Calculated properties

We ran r²SCAN on a substitutional As impurity at the O site (As$_{\mathrm{O}}$) in tetragonal perovskite BaTiO$_{3}$ (on the 1b site with 2 Ti neighbours at a mean 2.05 Å) (remark: the perfect host is probably unstable at 0 K) and found that its net atomic charge of As from Bader analysis, defect charge state +7 is 2.60 e.
When Au at an interstitial site (Au$_{\mathrm{i}}$) in MgO (Fm$\bar{3}$m) (in the lowest form on its migration path) is calculated with GGA-PBEsol (remark: not checked against measurements), the relaxation volume for q = +1, E$_{F}$ at the VBM is 35.3 Å³ and the ΔV$_{rel}$ (q = +1, E$_{F}$ = E$_{C}$) is 45.0 Å³.
When a 2-atom In cluster on monolayer 1T-HfS2 (lowest form found, unreacted with the surface) is calculated with HSE06+D3(BJ)//r2SCAN+rVV10 (remark: the same calculation in r2SCAN+rVV10 missed its lab check; the program warned about an electronic state), the energy released per atom when isolated adatoms aggregate into the cluster (positive if exothermic) is -0.10 eV, the ΔE for detaching one adatom to infinite separation on the surface is -0.20 eV and the average binding energy per atom of the supported cluster, free-atom reference (positive = bound) is 2.18 eV.
When the band of the O-H stretch of weakly hydrogen-bonded OH bonded to Si (the lower in wavenumber of 2 such; 2 modes per cell) at the reacting site after the step O-H* + RuCpEt(CO)2 → O-Ru(C5H5)(CO)2* + C2H6 on α-cristobalite SiO$_{2}$(101) slab bearing 4.9 single silanols (≡Si-OH) per square nanometer of surface (1.6 nm² cell) is calculated with GGA-PBEsol (remark: the product may have lower forms), the average interatomic distance in the bonds that stretch is 0.979 angstrom.
We ran r2SCAN ΔSCF on r2SCAN+rVV10 geometries on a C atom (bonded to H, C and 2 Co) of intact adsorbed dicobalt hexacarbonyl tert-butylacetylene on hydroxylated m-ZrO$_{2}$($\bar{1}$11) at a bridging OH coverage of 4.5 nm⁻² (coverage 0.75 per nm²) (remark: not checked against measurements; at best metastable, as a reacted form is lower) and found that its initial-state part of the C 1s shift (relative to C bonded to H, C and 2 Co in gaseous CCTBA) is 0.08 eV.
When a Ga atom (bonded to 4 O; 3.72 Å from the defect) at interstitial H (charge +1; as a hydroxyl; nearest metals Ga at 2.2 Å, Ga at 2.4 Å, Ga at 2.6 Å, Ga at 3.1 Å and Zn at 3.3 Å) in amorphous Ga-Zn mixed oxide with a molar Ga-to-Zn ratio of 2:1 is calculated with r²SCAN (remark: not checked against measurements; a learned potential made the glass; without the cell's charged background, about 0.2 eV higher per unit of positive charge; with the core hole its sign may differ), the initial-state Ga 1s binding energy relative to the average for gallium in the defect-free film is 0.06 eV and the change in the atom's initial-state Ga 1s binding energy on introducing the defect is -0.07 eV.
When a C atom (in C5HF6O2; bonded to H and 2 C) of reacted hexafluoroacetylacetone (enol) (split into C5HF6O2 (on Zn) and H (on O)) on hydroxylated wurtzite ZnO(10-10), with 3.0 terminal OH, 3.0 bridging OH and 3.0 H2O per nm² (coverage 0.75 per nm²) is calculated with HSE06 ΔSCF on r2SCAN+rVV10 geometries (remark: its lab check passed, but had no case like this; other products may be lower), the BE(C 1s) relative to E$_{vac}$ of the surface prior to adsorption (single-line experimental calibration) is 289.67 eV.
We ran HSE06 ΔSCF on an O atom (bonded to 3 Al at 1.75 to 2.00 Å; 2.4 Å from the defect's centre; 3.0 Å into the amorphous Al2O3 from the interface) at an O vacancy with added 2 H (charge +4; 1.4 Å into the amorphous Al2O3 from the interface) in a stack of amorphous Al2O3 on amorphous SiO2 (remark: atoms' shifts narrowly missed their lab check; one small model of the interface; includes a wider rearrangement of the stack; an unsure alignment; the passivant doesn't stay bonded at the defect) and found that its O 1s binding energy shift with respect to the same atom without the defect is 2.19 eV.
When initially adsorbate-free CoSi$_{2}$(111) with an outermost Si-Co-Si trilayer, bearing 0.9 adsorbed Br atoms per nm² (1.10 nm² cell) is calculated with r2SCAN+rVV10, the mean QTAIM charge of added Br bound to 1 Co and 1 Si is -0.54 e, the ⟨d_Br–Co⟩ for added Br with 1 Co and 1 Si neighbors is 2.508 angstrom and the mean d(Br–Si) for added Br coordinated to 1 Co and 1 Si is 2.353 angstrom.
When the gas-phase abstraction Sn(N(CH$_{3}$)$_{2}$)4 + CH$_{3}$ → Sn(CH$_{3}$NCH$_{2}$)(N(CH$_{3}$)$_{2}$)3 + CH$_{4}$ is calculated with ωB97M-V//ωB97X-D3(BJ) (remark: this method missed its lab check on activation energies), the H(TS) − H(separated reactants) at 298 K on the doublet (S = 1/2) surface is 30.1 kJ/mol.
We ran HSE06 ΔSCF on r2SCAN+rVV10 geometries on a surface Al atom (bonded to 3 O, and to N of the adsorbate; 0.3 Å above the adsorbate-free surface's top heavy atom; one of 2 alike) beside intact adsorbed Ta(NtBu)(NEt2)3 on pristine α-Al$_{2}$O$_{3}$(0001) (coverage 0.73 per nm²) (remark: its lab check passed, but had no case like this; partly dissociated, with a bond stretched by over 18%) and found that its ΔBE(Al 2p3/2) vs. the substrate peak is -0.99 eV.
We ran HSE on a •N≡Ga3 dangling bond with an added F, near the interface of Si$_{3}$N$_{4}$ on polar-face Al$_{0.25}$Ga$_{0.75}$N (1.0 Å into the Al0.25Ga0.75N from interface 2, the N face, (000-1), of Al0.25Ga0.75N against Si3N4) (remark: one site in one model; the site was built around H, so may be tight; a lower structure may be missing; the passivant doesn't stay bonded at the defect; the defect moves or rebonds away from this site; its depth differs with its charge; not checked against measurements) and found that its energy of reaction for passivation, with the atomic chemical potential fixed by F$_{2}$ molecules and E$_{F}$ at the centre of the Al$_{0.25}$Ga$_{0.75}$N band gap (negative if energy is released) is -1.60 eV and its HF-based passivation reaction energy with 1/2 H$_{2}$ by-product (negative if exothermic), Fermi energy at mid-gap of Al$_{0.25}$Ga$_{0.75}$N is 1.30 eV.
We ran r²SCAN on F bound to the Nb vacancy in Nb$_{2}$N (P$\bar{3}$1m) (F next to 3 Nb and 3 N, including the vacancy's formation, F taken from HF with release of H2, removed Nb referred to the pure element) (remark: not checked against measurements) and found that its dissolution energy neglecting zero-point vibrations is 2.52 eV and its ZPE-corrected solution energy is 2.47 eV.
When a Si atom (bonded to 4 O at 1.61 to 1.65 Å; 2.6 Å from the defect's centre; 1.2 Å into the amorphous SiO2 from the interface) at an O vacancy (charge +2; 0.6 Å into the amorphous SiO2 from the interface) in a stack of monoclinic HfO$_{2}$(001) film on an amorphous SiO$_{2}$ substrate is calculated with HSE06 ΔSCF (remark: atoms' shifts narrowly missed their lab check; one small model of the interface; the frozen core made Si's shifts 12% too large in test molecules), the Si 2p binding energy shift with respect to the same atom without the defect is 1.47 eV.
When an O atom (bonded to 1 Ga and 3 Zn; 3.88 Å from the defect) at interstitial H (charge -1; as a hydroxyl; nearest metals Zn at 2.5 Å, Zn at 2.5 Å, Zn at 2.5 Å, Zn at 2.8 Å and Ga at 3.2 Å) in In-Ga-Zn oxide (amorphous, 1:1:4 metal atomic ratio) is calculated with LAK on r2SCAN geometries (remark: such values missed their lab check; a learned potential made the glass; it may ionize in a larger cell; metals trap two of the electrons, and in HSE06 such forms are almost never as stable as charge +1), the NQCC C_Q for ¹⁷O is 2.31 MHz.
We ran G0W0@ωB97X-D3(BJ)//ωB97X-D3(BJ) on gaseous GaMe2(NMe2) (name: (dimethylamido)dimethylgallium) (remark: not checked against measurements) and found that its negative of the energy of occupied level 14 relative to vacuum, counted from the highest, degenerate levels grouped is 27.2 eV.
When the reaction N-H* + SiH2(NEt2)2 → N-SiH2(NEt2)* + HNEt2 (first ligand exchange) on AlN(10-10), with one NH2 on each top Al and one H on each top N (0.93 nm² cell) is calculated with transition-state theory on r2SCAN+rVV10 (remark: this method missed its lab check on barriers; a higher saddle may lie on the way; crowded by its periodic images), the log_10 k(100 °C) for barrier crossing by the adsorbed reactant (k in s⁻¹) is 0.6, the log_10 k(200 °C) for barrier crossing by the adsorbed reactant (k in s⁻¹) is 2.9, the log_10 k(300 °C) for barrier crossing by the adsorbed reactant (k in s⁻¹) is 4.4 and the log_10 k(400 °C) for barrier crossing by the adsorbed reactant (k in s⁻¹) is 5.4.
When wurtzite AlN with Ca on 8.33% of the cation sites and Sn on 8.33% of the cation sites (stress-free, one quasi-random Al40Ca4Sn4N48 cell, uniform polarization reversal through the layered hexagonal structure) is calculated with GGA-PBEsol (remark: the same calculation in r2SCAN+rVV10 missed its lab check; real films switch at far lower fields), the ideal coercive field from the steepest point of the switching energy profile, forward is 25.0 MV/cm and the intrinsic coercive field from max. dE/dP along the path, backward switching is 24.0 MV/cm.
We ran r2SCAN molecular dynamics on the recoil ejection of S from the surface of initially bare Mo(110), then modified (added S: 10.7 per nm²) (kick along the outward normal to the S atom, which has 3 S-Mo bonds to the surface and is outermost, 0.84 nm² cell at 0 K, one trajectory after a recoil of 5.605 eV) and found that its normal kinetic energy of the S atom at 9.38 fs is 4.34 eV, its normal kinetic energy of the S atom at 21.23 fs is 2.43 eV, its normal kinetic energy of the S atom at 37.96 fs is 1.12 eV, its normal kinetic energy of the S atom at 57.39 fs is 0.63 eV and its normal kinetic energy of the S atom at 87.11 fs is 0.39 eV.
We ran PBEsol on HSE06 geometries on a pair made of a substitutional Cd impurity at the Ga site and a substitutional Sn impurity at the Ga site (Cd$_{\mathrm{Ga}}$–Sn$_{\mathrm{Ga}}$) in wurtzite GaN (charge +1, spin 1/2, about Cs symmetry, nucleus: Sn with 4 N at 2.02 to 2.05 Å, part of the defect, 5.2 Å from the atom with the most spin) and found that its Voronoi atomic spin population ρ is 0.001 electrons.
When a pair made of a substitutional N impurity at the P site and a Ga-site vacancy (N$_{\mathrm{P}}$–V$_{\mathrm{Ga}}$) in zinc-blende GaP (in its lowest form at each charge) is calculated with HSE (remark: not checked against measurements), the relaxation volume for q = -3, E$_{F}$ at the VBM is -24.5 Å³, the ΔV$_{rel}$ (q = -3, E$_{F}$ = E$_{C}$) is -15.0 Å³, the dΔE_f/dε for (001) in-plane biaxial strain (positive in tension), q = -3, ε$_{F}$ = 0 at the VBM is 153 meV/%, the lowest slope of formation energy vs. tensile strain among defect orientations, uniaxial stress along [110], charge -3, Fermi level at the valence band maximum is 50 meV/% and the maximum strain derivative of the defect formation energy over orientations, uniaxial tension along [110], charge state -3, Fermi level at the VBM is 99 meV/%.
We ran r²SCAN on an O vacancy with added 2 H near the interface of HfO2/SiO2 on Si(001) (0.1 Å into the amorphous SiO2 from interface 1, the upper (001) face of Si against SiO2) (remark: one site in one model; not checked against measurements) and found that its binding energy (positive if bound) relative to 2 separate atoms of interstitial H 6.5 Å into the Si (Fermi level at the VBM of Si) is 2.17 eV, its binding energy (positive if bound) relative to 2 separate atoms of interstitial H 6.5 Å into the Si (Fermi level at mid-gap of Si) is 2.93 eV and its binding energy (positive if bound) relative to 2 separate atoms of interstitial H 6.5 Å into the Si (Fermi level at the CBM of Si) is 2.91 eV.
When one impact of a neutral 25 eV Ar atom on Si(100)-(2×1) bearing one Cl on each dimer atom, 3.4 per nm² of these then exchanged for F (incident along the normal, on a line that passes 1.55 Å from F 1.5 Å above the top and 1.89 Å from Si at the top, slab at 0 K, at the moment of the greatest force on the projectile) is calculated with r2SCAN+rVV10 on r2SCAN geometries (remark: not checked against measurements; one trajectory, not a mean), the potential energy relative to the slab at rest and the projectile at infinity is 12.77 eV.
We ran one-shot HSE06 on r2SCAN+rVV10 orbitals and geometries on a freestanding anatase (I41/amd) TiO$_{2}$ (101) slab with 6 cation layers (2×1 cell, bare, doped with 1 Ta for Ti and 1 N for O per 39 Å² cell, dopants in the second cation layer) (remark: not checked against measurements; one-shot gaps come out too wide in this compound; the k-mesh can miss a band edge) and found that its electron affinity χ on the dopant side is 4.53 eV, its electron affinity of the far surface is 4.25 eV and its theoretical E$_{gap}$ (counting any surface states) is 3.71 eV.